DFT results

Crystal & Symmetry & System & Functional & Remark & Result \\
\hline
hydrogenated amorphous silicon carbonitride (a-SiCN:H, 21 at.% H, Si$_{46}$N$_{32}$C$_{26}$H$_{28}$ cell) & - & one triplet O2 molecule, site of lowest insertion energy in one supercell, nearest atom of the unperturbed glass 2.13 Å from its center, tightest contact O–H 2.39 Å & rev-vdW-DF2 on r2SCAN+rVV10 geometries & not checked against measurements; the glass is a bond-switching model; bonds of the glass change; the search can miss sites where the gas takes an electron or reacts; for the intact gas, which may also react with the glass & insertion energy (from the gas phase, negative when bound) -0.45 eV \\
extra Mo atom in hydrogenated amorphous silicon carbide (SiC:H) with 42% H & - & q = 0, ensemble mean over amorphous models, lowest-energy site in each & DD-PBE0 on r2SCAN geometries & not checked against measurements; the glass is a bond-switching model & solution energy (atomic Mo reference) -2.73 eV \\
scandium trialuminide & #221 & Zn-on-Al substitution & DFT-r2SCAN & not checked against measurements & Zn impurity formation energy, referenced to bulk Zn and bulk Al 0.04 eV \\
titanium disilicide & #70 & interstitial F atom, most stable site with zero-point energy, F next to 2 Si and 1 Ti, F taken from HF with release of H2 & DFT-r2SCAN & not checked against measurements & solution energy E$_{sol}$ including zero-point energy 2.59 eV \\
additional lead atom in the amorphous Al$_2$O$_3$ matrix & - & +3 charge state, Fermi level at the middle of the gap, averaged over supercells using the most stable site in each & r2SCAN+rVV10 on r2SCAN geometries & not checked against measurements; a learned potential made the glass; charge or spin leaves the guest in some cells; the glass settled further in some cells & solution energy with respect to elemental bulk Pb 4.26 eV; solution energy (atomic Pb reference) 1.16 eV \\
ditungsten carbide & #162 & Ni-on-C substitution, most stable of the symmetry-inequivalent sites & RPBE on r2SCAN geometries & not checked against measurements & defect formation energy of dissolved Ni, carbon chemical potential from diamond, Ni from its bulk 3.51 eV \\
amorphous SiO2 & - & one NO molecule, at one cell's lowest site, centred 3.19 Å from the nearest atom of the undisturbed glass, closest contact N to O 2.97 Å & rev-vdW-DF2 on r2SCAN+rVV10 geometries & not checked against measurements; a learned potential made the glass; the search can miss sites where the gas takes an electron or reacts & insertion energy (from the gas phase, negative when bound) -0.31 eV \\
additional tungsten atom in the amorphous Ta$_4$N$_5$ matrix & - & atom relaxed after insertion at the largest voids, unweighted mean over sites & PBEsol on r2SCAN geometries & not checked against measurements; a learned potential made the glass; the glass settled further at some sites & solution energy with respect to elemental bulk W 0.86 eV \\
zirconium carbide & #225 & interstitial Cu atom & PBEsol on r2SCAN geometries & not checked against measurements & Cu defect formation energy (reference: elemental bulk Cu) 4.93 eV \\
an extra Ge atom in amorphous SiO2 & - & charge +1, Fermi level at mid-gap, mean over cells' lowest sites & r2SCAN+rVV10 on r2SCAN geometries & not checked against measurements; a learned potential made the glass & solution energy with respect to elemental bulk Ge 2.74 eV; solution energy (atomic Ge reference) -1.32 eV \\
tantalum nitride & #187 & Ti-on-Ta substitution & RPBE on r2SCAN geometries & not checked against measurements & Ti impurity formation energy, referenced to bulk Ti and bulk Ta -0.75 eV \\
IrAl & #221 & N bound to the Al vacancy, N coordination: 3 Al + 2 Ir, incl. E$_f$ of the Al vacancy, μ_N from N$_2$(g), μ_Al from elemental Al & PBEsol on rescaled r2SCAN geometries & not checked against measurements; the real crystal is probably full of vacancies, unlike this ideal one & dissolution energy neglecting zero-point vibrations 4.40 eV; solution energy with zero-point vibrational energy (ZPVE) evaluated at the r2SCAN level 4.44 eV \\